Calculated properties

1. monoclinic ZrO2(-111) hydroxylated to 4.5 bridged OH groups/nm², Al atom (in CH3AlCl; bonded to C and Cl, and to 2 O of the surface) of the adsorbed product of the step O-H* + AlMe2Cl → O-AlMeCl* + CH4, at a coverage of 0.75/nm²: r²SCAN+rVV10 (remark: the product may have lower forms) d_Al-C 1.95 Å, d_Al-Cl 2.23 Å, closest Al–O contact distance to the surface 1.73 Å, length of the longest bond from aluminum to surface oxygen 1.81 Å, Δz above the uppermost heavy atom of the adsorbate-free surface 0.8 Å
2. bare (001) surface of C54-TiSi2, Al atom (in CH3AlCl2; bonded to C and 2 Cl, and to 2 Si and 2 Ti of the surface) of reacted AlMeCl2 (inserted into a surface bond), at a coverage of 0.64/nm²: r²SCAN+rVV10 (remark: the thin slab distorts; the surface is metastable, as it has a lower form; other products may be lower) d_Al-C 2.07 Å, Al-Cl bond length (min) 2.32 Å, longest Al–Cl bond 2.36 Å, closest Al–Si contact distance to the surface 2.59 Å, length of the longest bond from aluminum to surface silicon 2.66 Å, closest Al–Ti contact distance to the surface 2.77 Å